1. Rb3AlH6 in Fm-3m: r2SCAN meta-GGA (remark: without LO-TO splitting) highest optical phonon frequency at Γ 1585 cm-1